Calculated properties

r2SCAN+SOC gives TaCr2Ga [P4/mmm, no. 123] a density of states within about 0.2 eV of the Fermi level of 0.552 states/eV per atom, a largest spin moment on one atom of 2.291 μB and a largest orbital moment on one atom, in size of 0.046 μB.
BLYP predicts that cubic tantalum carbide has a density of states within about 0.2 eV of the Fermi level of 0.335 states/eV per atom and a mean Fermi velocity of 9.027 10⁵ m/s.